DFT results

[r²SCAN] 2H-WSe₂, Cl on the Se site neighboring N on the Se site, 2H, expt. lattice, q = 0, defect point group C_3v: average distance between the defect N atom and 3 neighboring W atoms = 1.995 angstrom, average distance between the defect Cl atom and 3 neighboring W atoms = 2.545 angstrom, net μ_spin = 0 μB
[LAK on r²SCAN geometries] amorphous Ga-Zn oxide (Ga:Zn = 1:1), O atom (bonded to 1 Ga and 3 Zn; to 1 Ga and 2 Zn without the defect; 2.91 Å from the defect) at interstitial H (charge -1; as H on metal; nearest metals Zn at 1.6 Å, Zn at 1.8 Å, Ga at 3.1 Å, Ga at 3.2 Å and Zn at 3.3 Å) (remark: such values missed their lab check; a learned potential made the glass; usually not the lowest form at this charge): ¹⁷O quadrupolar coupling constant C_Q = -1.63 MHz
[LAK on r²SCAN geometries] In-Ga-Zn oxide (amorphous, 5:1:6 metal atomic ratio), H atom (of a hydroxyl; nearest O at 0.972 and 2.47 Å; its O has Zn at 2.02 Å (which has 4 O), In at 2.12 Å (5 O), In at 2.37 Å (6 O); H at 1.73 Å) at two interstitial H from a split H2 (charge 0; as one H on metal and a hydroxyl; the metals nearest to either H are Zn at 1.7 Å, Zn at 1.8 Å, In at 2.7 Å, Zn at 2.7 Å and Zn at 2.7 Å) (remark: such values missed their lab check, which had only other elements; a learned potential made the glass): ²H quadrupole coupling constant C_Q = 0.279 MHz, η_Q = 0.01
[r²SCAN-D4//rev-vdW-DF2] solid Gd(hmds)(C10H9)2 (C10H9 has SMILES Cc1cc2cccc[c-]2c1), molecular crystal, SG P21/c, 4 f.u./primitive cell (remark: the same calculation in rev-vdW-DF2 missed its lab check on differences between like compounds): electronic energy change on sublimation (no vibrational terms) = 132.0 kJ/mol, Δ_subH at 298 K (approximated by static Δ_subE − 2RT) = 127.0 kJ/mol, van der Waals (D4) contribution to the static-lattice sublimation energy = 97.7 kJ/mol